First-principles data

the gas-phase ion-pair formation e⁻ + Zr(OMe)3(OSiMe3) → Zr(OMe)2(OSiMe3)⁺ (rearranged) + OCH3⁻ + e⁻ was studied in r2SCAN-D4//ωB97X-D3(BJ) (remark: not checked against measurements), where its 0 K thermochemical threshold energy equals 8.90 eV.

the gas-phase dissociative ionization e⁻ + NbF4(OtBu) → NbF3(OtBu) + F⁺ + 2 e⁻ was studied in PBE0-D3(BJ)//ωB97X-D3(BJ) (remark: not checked against measurements), where its 0 K thermochemical threshold energy equals 22.72 eV.

the gas-phase electron-impact dissociative ionization VCl$_3$(NCO) + e⁻ → Cl⁺ + VCl$_2$(NCO) + 2e⁻ was studied in CCSD(T)//ωB97X-D3(BJ) (remark: not checked against measurements; some of this molecule's thresholds have a large triples correction), where its 0 K thermochemical threshold energy equals 16.18 eV.

the gas-phase ion-pair formation e⁻ + C2F5CH=CH2 → CH2CHCF2⁺ + CF3⁻ + e⁻ (parent molecule: 3,3,4,4,4-pentafluoro-1-butene) was studied in CCSD(T)//ωB97X-D3(BJ) (remark: not checked against measurements), where its 0 K thermochemical threshold energy equals 9.64 eV.

Within B2GP-PLYP-D3(BJ)//ωB97X-D3(BJ), the gas-phase ion-pair dissociation e⁻ + MoCl$_5$(NiPr$_2$) → MoCl$_4$(NiPr$_2$)⁺ + Cl⁻ + e⁻ (remark: not checked against measurements) is found to have a 0 K thermochemical threshold energy of 5.04 eV.

gas-phase electron-impact dipolar dissociation of Pt(CO)$_3$(C5H5N) to Pt(CO)$_3$⁻ + C5H5N⁺ + e⁻ (py: pyridine) was studied in PBE0-D3(BJ)//ωB97X-D3(BJ) (remark: not checked against measurements), where its 0 K thermochemical threshold energy equals 7.87 eV.

the gas-phase dissociative electron attachment e⁻ + MgCp(SMe) → Mg(SMe)⁻ + Cp was studied in CCSD(T)//ωB97X-D3(BJ) (remark: not checked against measurements), where its 0 K thermochemical threshold energy equals 2.22 eV.

Within B2GP-PLYP-D3(BJ)//ωB97X-D3(BJ), the dissociative (e,2e) ionization of gas-phase Mn(SiH3)(CO)4 to SiH3⁺ and neutral Mn(CO)4 (remark: not checked against measurements; a ground state's spin is unsure; spin-contaminated) is found to have a 0 K thermochemical threshold energy of 11.04 eV.